| Formula | Space group | Case | Method | Result |
|---|---|---|---|---|
| Cu2La6SiGeSe14 | P3 | -1.2% [1-100] uniaxial strain | DFT-r2SCAN | strain-induced change in total energy 0.905 meV atom⁻¹; uniaxial tensile stress (negative in compression) -0.953 GPa |
| AlRh2Mo | P4/mmm | - | DFT (LDA) | cell volume per atom 13.4 Å³ per atom |
| InBSb2 | C222 | - | DFT-r2SCAN | theoretical energy band gap 0.00 eV |
| lanthanum dibromide | R3m | under biaxial strain of +2.4% in the (0001) plane, other dimensions fixed | r2SCAN+D3(BJ) | mean nearest-neighbour (NN) spacing 3.065 angstrom; shortest Br nearest-neighbour distance 3.065 angstrom; maximum first-shell Br–neighbour separation r_max 3.065 angstrom |